r2SCAN+rVV10 predicts that Zr4CsN5(0001) surface (R3m) has a surface energy of 0.28 J/m^2.
r2SCAN+rVV10 predicts that Ac2MgZrTe6 (P21/c) has a calculated density of 6.70 g/cm3, a formation energy ΔEcp relative to the most competing phases of 16 meV atom⁻¹ and a cohesive energy Ec of 4.52 eV/atom.
r2SCAN+rVV10 gives FeK8Sb7S16 (P-1) a modulus of rigidity (G) of 9 GPa and an elastic modulus of 23 GPa.
r²SCAN predicts that Ti3Hf2MgN6(10-1) surface (C2/m) has a surface energy of 1.52 J/m^2.
r²SCAN predicts that Ir3ScB (Pm-3m) has a net magnetization of 0.00 Bohr magnetons per atom.
r²SCAN predicts that V7Sc6C12 (R-3) has a calculated density of 4.81 g/cm3, a formation energy ΔEcp relative to the most competing phases of 122 meV atom⁻¹, a cohesive energy Ec of 6.46 eV/atom and a total DOS at the Fermi energy of 0.30 per eV per atom.
r²SCAN predicts that Al11Zn10Cu2Pd24Ta (P-3m1) has a V/N of 14.1 Å³ per atom.
r²SCAN gives CuCr3Ti12C14 (I4/m) (without spin polarization) a V/N of 10.0 Å³ per atom.
r²SCAN gives Al5Co4Mn(11-20) surface (R-3m) a surface energy of 2.06 J/m^2.
r²SCAN gives Mg2Al7 (P-31m) a net magnetization of 0.00 Bohr magnetons per atom.
r²SCAN predicts that GaCoPt2(112) surface (I4/mmm) has a WF of 4.90 eV.
r2SCAN+rVV10 predicts that the (001) surface of NiSn3As4 (I-42m) (no spin) has a surface energy of 0.70 J/m^2.
r²SCAN gives Rh4Ga3Sn (P4/mmm) a calculated density of 10.66 g/cm3, a cohesive energy Ec of 4.80 eV/atom and a total DOS at the Fermi energy of 0.311 per eV per atom.
r²SCAN gives Hf3Ca2S8 (Pbam) a calculated density of 4.51 g/cm3, a formation energy ΔEcp relative to the most competing phases of 19 meV atom⁻¹ and a cohesive energy Ec of 5.60 eV/atom.
r²SCAN predicts that Ti4LuGd3O14 (R-3m) has a modulus of rigidity (G) of 108 GPa and an elastic modulus of 275 GPa.
r2SCAN+U predicts that Rh2Ni7O10 (P-1) has a B0 of 193 GPa.
r2SCAN+rVV10 predicts that ordered InAs0.5P0.5 (I-42d) (elements: metals) has a lowest E_f (antisite pair) of 3.14 eV.
r²SCAN gives RbMnN2 (Cmce) a V/N of 17.0 Å³ per atom.
r²SCAN predicts that TaBaN2 (P4/nmm) has a V/N of 17.2 Å³ per atom.
r²SCAN gives CsInF3 (Fm-3m) a V/N of 20.7 Å³ per atom.
r2SCAN+rVV10 gives Al3SbTe3 (P6_3mc) a theoretical Eg^dir of 1.50 eV.
r²SCAN predicts that Os4HfY(10-10) surface (P6_3mc) has a surface energy of 2.56 J/m^2.
r2SCAN+rVV10 gives K5Pd7Sc5Te19 (P3m1) a calculated density of 5.96 g/cm3, a formation energy ΔEcp relative to the most competing phases of 52 meV atom⁻¹, a cohesive energy Ec of 3.83 eV/atom and a total DOS at the Fermi energy of 0.30 per eV per atom.
HSE06+D3 predicts that SbAs3Se6 (P2_1/m) has a theoretical Eg^dir of 1.05 eV, a theoretical Eg^SOC of 0.91 eV, a calculated density of 5.76 g/cm3 and a formation energy ΔEcp relative to the most competing phases of 23 meV atom⁻¹.
PBEsol predicts that CaTa4C5 (R-3m) has a calculated density of 11.70 g/cm3, a formation energy ΔEcp relative to the most competing phases of 86 meV atom⁻¹ and a total DOS at the Fermi energy of 0.21 per eV per atom.
r²SCAN gives InGaF4 (Cc) a calculated density of 4.96 g/cm3, a formation energy ΔEcp relative to the most competing phases of -6 meV atom⁻¹ and a cohesive energy Ec of 3.99 eV/atom.
r²SCAN gives Pd2Ta5N4 (P63/mmc) a calculated density of 14.48 g/cm3, a formation energy ΔEcp relative to the most competing phases of 101 meV atom⁻¹, a cohesive energy Ec of 7.08 eV/atom and a total DOS at the Fermi energy of 0.40 per eV per atom.
r2SCAN+rVV10 predicts that Ga2Al5Te10 (R3) has a theoretical E_gap of 1.36 eV.
r²SCAN predicts that Sr2Pb2Ti3O10 (Imm2) has a net magnetization of 0.00 Bohr magnetons per atom.
r2SCAN+rVV10 predicts that BiSb3S6 (P21/m) has a B0 of 35 GPa.
HSE06 gives Tl4In3AlS8 (Cc) a valence band complexity factor Nv*K* from HSE06 of 1.0, a minimum effective mass of holes over all directions at the HSE06 level of 0.39 m_0, a maximum effective mass of holes over all directions with the HSE06 hybrid functional of 0.79 m_0, a HSE06 minimum direct VB1–VB2 splitting near the VBM of 0.27 eV, an assured Nv*K* for holes (HSE06) of 1.0 and an assured hole DOS mass mdh calculated with the HSE06 hybrid functional of 0.57 m_0.
PBEsol predicts that Th2GeTe(10-14) surface (R-3m) has a surface energy of 0.84 J/m^2.